Calculated properties

- CH3OH(ads) → CH3O(ads) + H(ads) on Mo(110) at a (CH3)3CN precoverage of 2.9 nm⁻², slab cell with a surface area of 1.75 nm²: optB88-vdW//rev-vdW-DF2 (remark: the same calculation in rev-vdW-DF2 missed its lab check on clean surfaces' barriers) forward activation barrier from the adsorbed reactant 0.24 eV, reverse activation barrier from the separately adsorbed products 1.89 eV